| compound | symmetry | system | theory | remark | result |
|---|---|---|---|---|---|
| C1 Co3 Ga1 | Pm-3m, #221 | Ge dopant on a Ga site, 1 in 7 | r2SCAN+SOC | - | electronic density of states near the Fermi level (within about 0.4 eV) 0.740 states/eV per atom |
| LiSr3IrO6 | R-3c | - | HSE06 | doubtful: the cells may differ in a second way, such as a distortion that only some of them made, so their differences needn't come from the stated change | electronic density of states near the Fermi level (within about 0.4 eV) 0.024 states/eV per atom; spin polarization ratio near the Fermi energy -99.40 % |
| Cr2WMoC4 | Pmm2 | neutral Mo-on-W antisite, 32-atom cell | SG4 | - | electronic density of states near the Fermi level (within about 0.4 eV) 0.303 states/eV per atom |
| As3 Mo3 Rb2 | P-6m2, #187 | Cs dopant on a Rb site (site 1 of 2), 1 in 8 | r2SCAN+D3(BJ)-ATM | - | electronic density of states near the Fermi level (within about 0.4 eV) 0.507 states/eV per atom |
| Ta3WMo2N4 | P4mm | neutral Mo vacancy (5-fold site), 40-atom cell | MS-PBEl | - | electronic density of states near the Fermi level (within about 0.4 eV) 0.369 states/eV per atom |
| Co2FeNi6 | P-1 | - | HSE06 | - | electronic density of states near the Fermi level (within about 0.4 eV) 0.337 states/eV per atom; spin polarization ratio near the Fermi energy -39.85 %; highest spin moment of any atom 3.312 μ_B |
| Ba1 Ca1 Ni2 Si2 | P4mm, #99 | Au dopant on a Ni site, 1 in 8 | LDA | - | electronic density of states near the Fermi level (within about 0.4 eV) 0.691 states/eV per atom |
| Ir3 Pt1 Si4 Zr2 | C222, #21 | Ti dopant on a Zr site, 1 in 6 | PBEsol | - | electronic density of states near the Fermi level (within about 0.4 eV) 0.414 states/eV per atom |
| Sc2ZrGaN | P4/mmm | neutral Zr vacancy, 30-atom cell | PBEsol | - | electronic density of states near the Fermi level (within about 0.4 eV) 0.490 states/eV per atom |
| Fe1 Sb5 Zr10 | C2, #5 | Sc dopant on a Zr site (6-fold site), 1 in 20 | HSE12s | - | electronic density of states near the Fermi level (within about 0.4 eV) 0.519 states/eV per atom; highest spin moment of any atom 3.464 μ_B |
| H2 O5 Sr3 V2 | Immm, #71 | N dopant on an O site (site 1 of 3), 20% N | LDA | not the ground state | electronic density of states near the Fermi level (within about 0.4 eV) 0.298 states/eV per atom; spin polarization ratio near the Fermi energy 28.17 %; total spin moment m_s of the cell 2.494 μ_B; highest spin moment of any atom 1.139 μ_B |
| Cu2HfP2 | P-3m1 | - | AM05 | - | electronic density of states near the Fermi level (within about 0.4 eV) 0.162 states/eV per atom |
| Cu1 Ga6 Pd5 | C2/m, #12 | neutral missing Ga atom (8-fold site), 36-atom cell | HSE06 | doubtful: the average over energy may be far from the value at the Fermi level itself, and can even change the other way | electronic density of states near the Fermi level (within about 0.4 eV) 0.229 states/eV per atom |
| Ru2NiB2 | P4/mbm | Pt substituting for Ni, 1 in 8 | r2SCAN+rVV10 | - | electronic density of states near the Fermi level (within about 0.4 eV) 0.613 states/eV per atom |
| Hf3 N1 Zn3 | Fd-3m, #227 | Al dopant on a Zn site (12-fold site), 1 in 12 | AM05 | - | electronic density of states near the Fermi level (within about 0.4 eV) 0.579 states/eV per atom |
| Hf1 Nb1 Se1 Te3 | Pm, #6 | - | r2SCAN+rVV10 | - | electronic density of states near the Fermi level (within about 0.4 eV) 0.475 states/eV per atom |